formula; space group; system; method; result
AgBiF4; R-3m; -; PBE; atomic volume 16.4 Å³/atom
KCdCl3; Pm-3m; -; LAK; average electron effective mass 0.29 mₑ
Pb2ZrSnO6; I4/m; pressure: 16 GPa; PBEsol; average electron effective mass 0.29 mₑ
Sb3Al4P4As3; R3m; -; r2SCAN+D3(BJ); electronic density of states near the Fermi level (within about 0.4 eV) 0.117 states/eV per atom